Calculated properties

Ge dangling bond with two Ge back bonds and one O back bond near the Ge(001)/GeO2 interface after H addition, 0.8 Å into the Ge from interface 1; HISS (remark: one site in one model; shallow levels aren't counted; a lower structure may be missing); Fermi-level-independent charge state within the band gap of Ge: 0.00 e